Computed values

With r²SCAN, we obtain for Ta4C3N (Pm-3m) an unscreened free-electron (Drude) plasma energy of 8.56 eV, a quasi-static Q_LSPR (−ε1/ε2) at 633 nm of 2.3, a solar absorptivity of the opaque material of 22 %, a T_lum (film thickness 10 nm) of 44 % and an avg. Im ε_inter for λ from 800 to 2500 nm of 26.